compound	space group	system	method	remark	average rate of phonon scattering by defects at 4 THz from bond-stiffness changes alone [ns⁻¹]
rhombohedral IGZO	No. 160	Hf-on-Ga substitution (Hf_{Ga}), ordered model, q = +1, n_def = 1×10²⁰ cm⁻³, without phonon-carrier scattering	r2SCAN + T-matrix and Boltzmann transport	this method missed its lab check on dopants that give free carriers; the defect's scattering is probably a little low; the real, disordered material conducts heat much less well	21